Task: estimate the transition-state theory on r2SCAN+rVV10 result for TaCl5 adsorbed on a full inhibitor layer of butanethiol (bound by BuSH → C4H9S* + ½ H2; 6.1 per nm²) on clean (110) surface of tungsten (cell footprint 1.48 nm², gas pressure set to 10 Pa) (remark: not checked against measurements; with estimated vibrations).
Answer: log10 of the equilibrium fractional coverage by the intact molecule, ignoring reactions (400 °C) -8.6

Task: estimate the optB88-vdW//r2SCAN+rVV10 result for the reaction O-H* + Hf(NMe2)4 → O-Hf(NMe2)3* + HNMe2 (Hf(NMe2)4 = tetrakis(dimethylamido)hafnium) at a full inhibitor layer of phenylphosphonic acid (bound by PhPO3H2 + OH* → PC6H5O3* + H* + H2O; 3.3 per nm²) on amorphous HfO2 surface with an OH density of 6.7 nm⁻² (1.19 nm² periodic slab model) (remark: not checked against measurements; a surface atom is drawn up, over an unknown barrier; one patch of a glass that a learned potential made).
Answer: reaction energy (from the separated reactants to the adsorbed products) 0.56 eV and reaction energy (from the separated reactants to the separated products) 0.11 eV

Task: estimate the HSE06-D3(BJ)//r2SCAN+rVV10 result for MoCl5 adsorbed on a full inhibitor layer of benzoic acid (bound by PhCOOH + OH* → C7H5O2* + H2O; 3.4 per nm²) on amorphous SiO2 surface with an OH density of 4.1 nm⁻² (1.45 nm² periodic slab model) (remark: not checked against measurements; one patch of a glass that a learned potential made; the slab has a lower form).
Answer: molecular adsorption energy (negative if bound) -0.84 eV

Task: estimate the rev-vdW-DF2//r2SCAN+rVV10 result for the reaction RuCpEt(CO)2 → Ru(C5H5)Et(CO)* + CO* (RuCpEt(CO)2 = dicarbonyl(cyclopentadienyl)(ethyl)ruthenium) at a full inhibitor layer of acetylacetone (enol) (bound by Hacac → C5H7O2* + ½ H2; 3.4 per nm²) on clean (100) surface of TiN (1.78 nm² periodic slab model) (remark: not checked against measurements; from a constrained structure, not a true saddle).
Answer: transition-state energy (relative to the separated reactants) 3.89 eV and shift of the transition-state energy by the inhibitor (inhibited less uninhibited surface, each at its best site) 4.08 eV

Q: What does transition-state theory on optB88-vdW//r2SCAN+rVV10 give for the reaction Ru(tmm)(CO)3 → Ru(tmm)(CO)2* + CO* (Ru(tmm)(CO)3 = tricarbonyl(trimethylenemethane)ruthenium) at a full inhibitor layer of butyltrihydroxysilane (bound by Si(nBu)(OH)3 → SiC4H11O3* + ½ H2; 5.1 per nm²) on clean (0001) surface of ruthenium (cell footprint 1.57 nm², gas pressure set to 10 Pa) (remark: not checked against measurements; a structure isn't fully relaxed; from a constrained structure, not a true saddle; the inhibitors move aside, over an unknown barrier; with estimated vibrations)?
A: The log10 of the rate constant of the reaction from the adsorbed state in s⁻¹ (250 °C) is -43.6.